## reaction NH2OH + Si(OH)3(OSiF(OH)2) → SiF(OH)2(ONH2) + Si(OH)4 in aqueous solution, purely implicit solvation in pure water, undissociated molecules at 1 M
ωB97M-V/C-PCM//B3LYP-D4 results
remark: checked against only a few measurements
ΔG_rxn at 25 °C: 21.0 kJ mol⁻¹

## process HF + SiH(GeH3)3 → SiF(GeH3)3 + H2 in the aqueous phase, purely implicit solvation in pure water, undissociated molecules at 1 M
PBE0-D3(BJ)/SMD//B3LYP-D4 results
remark: checked against only a few measurements; the continuum hydrates HF too weakly
ΔG_rxn at 25 °C: -61.1 kJ mol⁻¹

## reaction of H3PO4 with Si(OH)3(OSiH3) in aqueous solution to form H2O and Si(OH)2(OSiH3)(OP(O)(OH)2), purely implicit solvation in pure water, undissociated molecules at 1 M
DLPNO-CCSD(T)/CBS//B3LYP-D4 plus ωB97M-V/SMD solvation results
remark: checked against only a few measurements
ΔG_rxn at 25 °C: 7.2 kJ mol⁻¹

## reaction HCl + Sn(OH)3(OSi(OH)3) → Si(OH)4 + SnCl(OH)3 in aqueous solution, purely implicit solvation in pure water, undissociated molecules at 1 M
PBE0-D3(BJ)/SMD//B3LYP-D4 results
remark: checked against only a few measurements
ΔG_rxn at 25 °C: -64.6 kJ mol⁻¹

## aqueous reaction H9FN6Si4 (SMILES F[Si]12N[SiH]3N[SiH](N[SiH](N3)N1)N2) + H2O → H11FN6OSi4 (SMILES N[SiH]1N[SiH]2N[SiH](N1)N[Si](O)(F)N2), purely implicit solvation in pure water, undissociated molecules at 1 M
r²SCAN-D4/SMD//B3LYP-D4 results
remark: checked against only a few measurements
ΔG_rxn at 25 °C: -98.9 kJ mol⁻¹

## the aqueous reaction H2O + Si(OH)3(OSi(OH)3) → Si(OH)4 + Si(OH)4, undissociated molecules at 1 mol/L in pure water, no explicit solvent
ωB97M-V/SMD//B3LYP-D4 results
remark: checked against only a few measurements
ΔG_rxn at 25 °C: 0.0 kJ mol⁻¹
electronic energy of reaction: 18.4 kJ mol⁻¹

## the aqueous reaction CH3C(O)OOH + Ge(OH)3(GeH3) → CH3COOH + Ge(OH)3(OGeH3), undissociated molecules at 1 mol/L in pure water, no explicit solvent
DLPNO-CCSD(T)/CBS//B3LYP-D4 plus ωB97M-V/SMD solvation results
remark: checked against only a few measurements
ΔG_rxn at 25 °C: -373.3 kJ mol⁻¹

## process H2O2 + SiH(OH)2(SiH3) → H2O + SiH(OH)2(OSiH3) in the aqueous phase, purely implicit solvation in pure water, undissociated molecules at 1 M
DLPNO-CCSD(T)/CBS//B3LYP-D4 plus ωB97M-V/SMD solvation results
remark: checked against only a few measurements
ΔG_rxn at 25 °C: -559.4 kJ mol⁻¹

## process H2O2 + GeH(SiH3)3 → H2O + GeH(SiH3)2(OSiH3) in the aqueous phase, purely implicit solvation in pure water, undissociated molecules at 1 M
ωB97M-V/C-PCM//B3LYP-D4 results
remark: checked against only a few measurements
ΔG_rxn at 25 °C: -409.4 kJ mol⁻¹

## aqueous substitution reaction between CH3COOH and W(O)2(OH)(OW(O)2(OH)) yielding W(O)2(OH)(OC(O)(CH3)) and W(O)2(OH)2, purely implicit solvation in pure water, undissociated molecules at 1 M
ωB97M-V/C-PCM//B3LYP-D4 results
remark: checked against only a few measurements
ΔG_rxn at 25 °C: 30.6 kJ mol⁻¹

## aqueous reaction H2O + H4O7Si4 (SMILES O[Si]12O[SiH]3O[SiH](O[SiH](O3)O1)O2) → H6O8Si4 (SMILES O[SiH]1O[SiH]2O[SiH](O1)O[Si](O)(O)O2), purely implicit solvation in pure water, undissociated molecules at 1 M
r²SCAN-D4/SMD//B3LYP-D4 results
remark: checked against only a few measurements
ΔG_rxn at 25 °C: -52.0 kJ mol⁻¹

## reaction HF + Si(OH)3(OB(OH)2) → BF(OH)2 + Si(OH)4 in aqueous solution, purely implicit solvation in pure water, undissociated molecules at 1 M
DLPNO-CCSD(T)/CBS//B3LYP-D4 plus ωB97M-V/SMD solvation results
remark: ωB97M-V favors borates' fluorination far too much, to judge by measurements; the continuum hydrates HF too weakly
ΔG_rxn at 25 °C: -23.3 kJ mol⁻¹

## the aqueous reaction CH3C(O)OOH + GeH2(OH)(GeH3) → CH3COOH + GeH(OH)2(GeH3), undissociated molecules at 1 mol/L in pure water, no explicit solvent
ωB97M-V/SMD//B3LYP-D4 results
remark: checked against only a few measurements
ΔG_rxn at 25 °C: -381.7 kJ mol⁻¹
electronic energy of reaction: -390.1 kJ mol⁻¹

## process Si(OCH2CH3)4 + H2O → CH3CH2OH + Si(OH)(OCH2CH3)3 in the aqueous phase, purely implicit solvation in pure water, undissociated molecules at 1 M
ωB97M-V/SMD//B3LYP-D4 results
remark: checked against only a few measurements
ΔG_rxn at 25 °C: -14.6 kJ mol⁻¹
electronic energy of reaction: 3.5 kJ mol⁻¹

## aqueous reaction H2O + Al(OH)2(OAl(OH)2(H2O))(H2O) → Al(OH)3(H2O) + Al(OH)3(H2O), purely implicit solvation in pure water, undissociated molecules at 1 M
DLPNO-CCSD(T)/CBS//B3LYP-D4 plus ωB97M-V/SMD solvation results
remark: checked against only a few measurements
ΔG_rxn at 25 °C: 34.5 kJ mol⁻¹

## process HF + Si(OH)3(NHSiF3) → SiF3(NH2) + SiF(OH)3 in the aqueous phase, purely implicit solvation in pure water, undissociated molecules at 1 M
LC-ωPBE-D3(BJ)/SMD//B3LYP-D4 results
remark: checked against only a few measurements; the continuum hydrates HF too weakly
ΔG_rxn at 25 °C: -75.3 kJ mol⁻¹

## process HF + SiH(OH)2(GeH3) → SiF(OH)2(GeH3) + H2 in the aqueous phase, purely implicit solvation in pure water, undissociated molecules at 1 M
DLPNO-CCSD(T)/CBS//B3LYP-D4 plus ωB97M-V/SMD solvation results
remark: checked against only a few measurements; the continuum hydrates HF too weakly
ΔG_rxn at 25 °C: -124.4 kJ mol⁻¹

## process Si(CH3)(NH2)2(NHSiH3) + H2O → Si(OH)(CH3)(NH2)2 + SiH3(NH2) in the aqueous phase, purely implicit solvation in pure water, undissociated molecules at 1 M
DLPNO-CCSD(T)/CBS//B3LYP-D4 plus ωB97M-V/SMD solvation results
remark: checked against only a few measurements
ΔG_rxn at 25 °C: -39.6 kJ mol⁻¹

## reaction H2O2 + Mo(O)2(OH)(OMo(O)2(OH)) → Mo(O)2(OH)2 + Mo(O)2(OH)(OOH) in aqueous solution, purely implicit solvation in pure water, undissociated molecules at 1 M
r²SCAN-D4/SMD//B3LYP-D4 results
remark: checked against only a few measurements
ΔG_rxn at 25 °C: 7.5 kJ mol⁻¹

## process HF + Si(OH)3(AsH2) → SiF(OH)3 + AsH3 in the aqueous phase, purely implicit solvation in pure water, undissociated molecules at 1 M
r²SCAN-D4/SMD//B3LYP-D4 results
remark: checked against only a few measurements; the continuum hydrates HF too weakly
ΔG_rxn at 25 °C: -126.1 kJ mol⁻¹

## aqueous reaction NH3 + Al(OH)2(NHAl(OH)2(H2O))(H2O) → Al(OH)2(NH2)(H2O) + Al(OH)2(NH2)(H2O), purely implicit solvation in pure water, undissociated molecules at 1 M
ωB97M-V/C-PCM//B3LYP-D4 results
remark: checked against only a few measurements
ΔG_rxn at 25 °C: -54.9 kJ mol⁻¹

## the aqueous reaction HCl + Y(OH)2(OY(OH)2(H2O))(H2O) → YCl(OH)2(H2O) + Y(OH)3(H2O), undissociated molecules at 1 mol/L in pure water, no explicit solvent
LC-ωPBE-D3(BJ)/SMD//B3LYP-D4 results
remark: checked against only a few measurements
ΔG_rxn at 25 °C: -38.3 kJ mol⁻¹

## the aqueous reaction SiF2(OSiH3)2 + NH3 → SiF2(NH2)(OSiH3) + SiH3(OH), undissociated molecules at 1 mol/L in pure water, no explicit solvent
ωB97M-V/SMD//B3LYP-D4 results
remark: checked against only a few measurements
ΔG_rxn at 25 °C: 40.4 kJ mol⁻¹
electronic energy of reaction: 44.6 kJ mol⁻¹

## the aqueous reaction HF + Ta(O)(OH)2(OTa(O)(OH)2) → Ta(O)F(OH)2 + Ta(O)(OH)3, undissociated molecules at 1 mol/L in pure water, no explicit solvent
r²SCAN-D4/SMD//B3LYP-D4 results
remark: checked against only a few measurements; the continuum hydrates HF too weakly
ΔG_rxn at 25 °C: -29.8 kJ mol⁻¹

## process H2O + Si(OSiH3)4 → SiH3(OH) + Si(OH)(OSiH3)3 in the aqueous phase, purely implicit solvation in pure water, undissociated molecules at 1 M
PBE0-D3(BJ)/SMD//B3LYP-D4 results
remark: checked against only a few measurements
ΔG_rxn at 25 °C: 8.5 kJ mol⁻¹

## process CH3C(O)OOH + SiHF2(GeH3) → CH3COOH + SiHF2(OGeH3) in the aqueous phase, purely implicit solvation in pure water, undissociated molecules at 1 M
PBE0-D3(BJ)/SMD//B3LYP-D4 results
remark: checked against only a few measurements
ΔG_rxn at 25 °C: -460.5 kJ mol⁻¹

## process Si(OH)(CH3)(SiH3)2 + H2O → Si(OH)2(CH3)(SiH3) + SiH4 in the aqueous phase, purely implicit solvation in pure water, undissociated molecules at 1 M
DLPNO-CCSD(T)/CBS//B3LYP-D4 plus ωB97M-V/SMD solvation results
remark: checked against only a few measurements
ΔG_rxn at 25 °C: -110.5 kJ mol⁻¹

## aqueous reaction CH3C(O)OOH + H14Si9 (SMILES [SiH2]1[SiH]2[SiH2][SiH]3[SiH2][SiH]1[SiH2][SiH]3[SiH2]2) → CH3COOH + H14OSi9 (SMILES O1[SiH2][SiH]2[SiH2][SiH]3[SiH2][SiH]1[SiH]([SiH2]2)[SiH2]3), purely implicit solvation in pure water, undissociated molecules at 1 M
PBE0-D3(BJ)/SMD//B3LYP-D4 results
remark: checked against only a few measurements
ΔG_rxn at 25 °C: -447.9 kJ mol⁻¹

## process H2O + Si(GeH3)(SiH3)2(SiH2OH) → SiH2(OH)2 + SiH(GeH3)(SiH3)2 in the aqueous phase, purely implicit solvation in pure water, undissociated molecules at 1 M
DLPNO-CCSD(T)/CBS//B3LYP-D4 plus ωB97M-V/SMD solvation results
remark: checked against only a few measurements
ΔG_rxn at 25 °C: -98.4 kJ mol⁻¹

## process SiF2(OSiH3)2 + NH2OH → SiF2(ONH2)(OSiH3) + SiH3(OH) in the aqueous phase, purely implicit solvation in pure water, undissociated molecules at 1 M
DLPNO-CCSD(T)/CBS//B3LYP-D4 plus ωB97M-V/SMD solvation results
remark: checked against only a few measurements
ΔG_rxn at 25 °C: 23.5 kJ mol⁻¹

## reaction HCl + Si(OH)3(OAl(OH)2(H2O)) → Si(OH)4 + AlCl(OH)2(H2O) in aqueous solution, purely implicit solvation in pure water, undissociated molecules at 1 M
LC-ωPBE-D3(BJ)/SMD//B3LYP-D4 results
remark: checked against only a few measurements
ΔG_rxn at 25 °C: -21.4 kJ mol⁻¹

## the aqueous reaction HF + GeF3(OSiH3) → SiH3(OH) + GeF4, undissociated molecules at 1 mol/L in pure water, no explicit solvent
DLPNO-CCSD(T)/CBS//B3LYP-D4 plus ωB97M-V/SMD solvation results
remark: checked against only a few measurements; the continuum hydrates HF too weakly
ΔG_rxn at 25 °C: 1.3 kJ mol⁻¹